DFT results

r²SCAN with a full core hole gives an O atom (neighbours Ga at 1.82 Å (which has 4 O), Ga at 1.89 Å (5 O), In at 2.25 Å (6 O)) in non-crystalline In–Ga–Zn oxide with [In]:[Ga]:[Zn] = 3:1:1 (quenched, defect-free, sample ID 7, 1 eV broadening applied, energy calibrant: measured ZnO peak) (remark: such values missed their lab check; a learned potential made the glass) an oxygen K-edge XAS onset (0.25 Mb cross-section threshold) of 532.18 eV, an O K-edge XAS intensity-weighted average energy (IWAE, 528–548 eV) of 538.61 eV, an energy of the 1st of 3 peaks in the oxygen K-edge X-ray absorption spectrum of 534.3 eV, an O K-edge photoabsorption peak location (no. 2 of 3) of 536.3 eV and an O K-edge XAS peak energy E_peak (3rd of 3) of 538.3 eV.